Crystal	System	Theory	Remark	Result
amorphous phase of In-Ga-Zn-O with 1:4:1 cation stoichiometry	Ga atom (with a share of the trapped electrons; neighbours O at 1.92, 1.94 and 1.96 Å; nearest metal In at 2.74 Å; 1.7 Å from the defect) at an O vacancy holding one H (charge -1; as H on metal; the missing O was bonded to 1 In and 2 Ga; nearest metals Ga at 1.7 Å, In at 1.8 Å, Ga at 2.3 Å, Ga at 3.2 Å and Ga at 3.3 Å)	r²SCAN	such values missed their lab check; a learned potential made the glass; metals trap two of the electrons, and in HSE06 such forms are almost never as stable as charge +1	⁷¹Ga C_Q 23.9 MHz; asymmetry parameter of the nuclear quadrupole interaction 0.56
a-InGaZnO4 (cooling rate 3 K/ps)	Ga atom (bonded to 4 O; 3.52 Å from the defect) at an O vacancy (charge +2; the missing O was bonded to 1 In, 1 Ga and 2 Zn; nearest metals Zn at 2.2 Å, In at 2.5 Å, Ga at 2.7 Å, Zn at 3.0 Å and In at 3.5 Å)	r²SCAN	such values missed their lab check; a learned potential made the glass; includes a lasting rearrangement of the glass	⁷¹Ga C_Q 21.2 MHz; asymmetry parameter of the nuclear quadrupole interaction 0.24
Ga2O3 in the amorphous phase	Ga atom (bonded to 4 O; 2.35 Å from the defect) at interstitial H (charge +1; as a hydroxyl; nearest metals Ga at 2.4 Å, Ga at 2.5 Å, Ga at 2.5 Å, Ga at 2.7 Å and Ga at 2.8 Å)	LAK on r²SCAN geometries	such values missed their lab check; a learned potential made the glass	⁷¹Ga C_Q -17.6 MHz
amorphous In-Ga oxide (In:Ga = 1:5)	Ga atom (bonded to 4 O; 3.41 Å from the defect) at an O vacancy (charge 0; the missing O was bonded to 3 Ga; nearest metals Ga at 1.5 Å, Ga at 1.6 Å, Ga at 2.3 Å, In at 3.1 Å and Ga at 3.4 Å)	HSE06 on r²SCAN geometries	such values missed their lab check; a learned potential made the glass	⁷¹Ga C_Q 13.5 MHz